Cs3Br2I in P-3m1, #164 was studied in WC (remark: without LO-TO splitting), where its top optical phonon equals 89 cm⁻¹.
RbCaSbI6 in P312, #149 was studied in HSE, where its volume equals 50 Å³ per atom.
Within GGA-PBEsol, BaTiN2 in I-42d is found to have a calculated smallest direct gap of 1.852 eV.
AlBNP in Pmm2, #25 (uniaxial strain ∥ [001]: -2.4%) was studied in HISS, where its calculated band gap equals 0.0 eV.
SrGaInS4 in P4/nbm, #125 was studied in GGA-PBEsol, where its elastic Debye temperature equals 265.3 K.
LaNi2In in R-3m, #166 was studied in optB88-vdW, where its volume equals 20 Å³ per atom.
L12 Pd3Cu was studied in HISS, where its volume equals 14 Å³ per atom.
Within AM05, Mn2AlPb in I4mm, #107 is found to have a calculated band gap of 0.0 eV.
TiRuAl6 in P4/mmm, #123 was studied in HISS, where its volume equals 15 Å³ per atom.
Within r2SCAN+D4, Ca2MgO3 in Immm, #71 (remark: without LO-TO splitting) is found to have a top optical phonon of 483 cm⁻¹.
MoN2F4 in P-1, #2 (uniaxial strain ∥ [100]: -1.6%) was studied in HSE, where its net moment equals 0.3 μB per atom.
Within r²SCAN, MoCo5 in Cmmm, #65 (constrained to the MoPd5 lattice) is found to have a density of states within about 0.2 eV of the Fermi level of 0.985 states/eV per atom, a spin polarisation near the Fermi level of -22.01 % and a largest spin moment on one atom of 2.116 μB.
LaCu2Ga3 in P6/mmm, #191 (under biaxial strain of +1.6% in the (10-10) plane) was studied in TM, where its density of states within about 0.2 eV of the Fermi level equals 0.289 states/eV per atom, its energy relative to the unstrained cell equals 5.067 meV/atom and its mean in-plane stress, positive in tension equals 3.287 GPa.
Within GGA-PBEsol, CrO2 in Fm-3m, #225 (constrained to the WO2 lattice) is found to have a lowest optical phonon at the zone centre (negative if imaginary) of 228.6 cm⁻¹.
Within PET-OMat-S (machine-learned potential), GaAlNP in P3m1, #156 is found to have an energy of formation of -0.4 eV per atom.
Within r2SCAN-L, BeAgVO4 in I-4, #82 is found to have a mean electron mass of 2.08 electron masses.
Sn2GeSi in C2, #5 was studied in HSE, where its volume equals 28 Å³ per atom.
N2O in Pnma, #62 was studied in HISS, where its calculated smallest direct gap equals 8.492 eV.
Mg3HgTe4 in P-43m, #215 (uniaxial strain ∥ [001]: -1.5%) was studied in MGGAC, where its calculated smallest direct gap equals 2.275 eV.
Ga6N5P in P31m was studied in r2SCAN+rVV10, where its volume equals 13 Å³ per atom.
Ca2AuZn3 in R-3m, #166 was studied in SG4, where its density of states within about 0.2 eV of the Fermi level equals 0.522 states/eV per atom.
LiTiRhPb in F-43m was studied in HLE16, where its birefringence (extraordinary less ordinary index) equals 0.000.
B2NP in R3m, #160 was studied in SOGGA, where its volume equals 9 Å³ per atom.
Au2SbAsS4 in P1 (-1% biaxial strain in the (010) plane) was studied in r²SCAN, where its energy relative to the unstrained cell equals 0.463 meV/atom and its mean in-plane stress, positive in tension equals -0.290 GPa.